Computed values

According to DD-RSH-CAM + a hydrogenic model with r2SCAN's band mass, a Bi_Si center in 3C-silicon carbide (remark: spin-orbit coupling matters here, and is left out; this method missed its lab check) has a transition level ε(+1/0) measured from the VBM of 2.40 eV and a transition level ε(+1/0) measured down from the CBM of 0.04 eV.